| Compound | Symmetry | System | Functional | Remark | Substitutional energy [eV] |
|---|---|---|---|---|---|
| tetragonal Mg7Sn | I4/mmm | Al_Sn defect, 1 of 9 replaced | r²SCAN | - | 0.55 |
| rhombohedral InBiO2 | R-3m | Pb_In defect, 1 of 7 replaced | HSE | doubtful | 1.85 |